Simulation summary

Ba4Mg4AlGa3 (space group I4mm, no. 107) was studied in WC (remark: doubtful: it includes the strain energy of another functional's geometry), where its energy of mixing from BaMgGa and BaMgAl in the P4/nmm structure equals 1.226 meV/atom.